Simulation summary

Compound  Symmetry  Case  Functional  Remark  Result
NaAlGeSe$_4$  I$\bar{4}$  -  HSEsol  -  cell volume per atom 26.2 Å³ per atom
palladium germanide (Pd$_2$Ge)  P4/nmm  -  MS2  -  density of states N(E) averaged over approximately E$_F$ ± 0.2 eV 0.179 states/eV per atom; ΔE relative to P$\bar{6}$2m 65.13 meV atom⁻¹
intermetallic Os$_3$Pd$_4$  C2/m  -  r2SCAN meta-GGA  -  average Os-site bond length (12 nearest neighbors) 2.715 Å
ordered Ga$_{0.5}$Al$_{0.5}$As  P3m1  -  r2SCAN meta-GGA  -  hole conductivity effective mass (directional harmonic mean) 0.221 m0
In7AlSb8  Amm2  -3% uniaxial strain along [010], other dimensions held  r2SCAN0  -  calculated direct gap E$_g$,dir 1.567 eV; strain energy 9.039 meV atom⁻¹; uniaxial stress (tension positive) -2.933 GPa
TaMoN2  P-6m2  -  PBEsol+DMFT  -  largest lasting magnetic moment of any d shell in the paramagnetic regime 0.109 μB; max. d-shell μ$_{inst}$ 1.682 μB; m*/m$_{band}$ 1.089
Sc4CSeS2  Cmme  -  vdW-DF-C09  -  calculated electronic band gap 0.00 eV
strontium copper hydride (SrCuH$_4$)  I4/mcm  -  DFT (PBEsol)  -  density of states N(E) averaged over approximately E$_F$ ± 0.4 eV 0.303 states/eV per atom
magnesium scandium nitride (Mg$_4$Sc$_2$N)  I4/mmm  -  PET-OMat-S (machine-learned potential)  -  ΔE$_f$ -0.09 eV atom⁻¹
Zr$_3$SnSe$_2$Te$_6$  P2/m  -  mBEEF  -  density of states N(E) averaged over approximately E$_F$ ± 0.4 eV 0.334 states/eV per atom
TeAsI  P2$_1$/m  -  DFT-LDA  doubtful: it includes the strain energy of another functional's geometry  ΔE relative to P3m1 15.47 meV atom⁻¹
intermetallic BaZnInGa$_2$  Imm2  -  r2SCAN+SOC  -  cell volume per atom 23.8 Å³ per atom
tantalum vanadium silicide (TaV$_2$Si$_6$)  C222  pressurized to 7.5 GPa  r2SCAN meta-GGA  -  longest Ta bond length in the first coordination shell 2.668 Å; ΔV/V$_0$ -3.627 %
MnFe5Co2  I4/mmm  -  PBEsol+DMFT  -  largest lasting magnetic moment of any d shell in the paramagnetic regime 2.179 μB; max. d-shell μ$_{inst}$ 2.833 μB
tin hafnium oxide (Sn$_2$HfO$_4$)  P4$_2$/mbc  -  DFT (PBEsol)  -  bulk modulus 59 GPa
C$_{12}$H$_8$O$_4$S$_4$  C222$_1$  (001)-plane biaxial strain: +2.4%  BLYP+D3  doubtful  hole conductivity effective mass (directional harmonic mean) 9.181 m0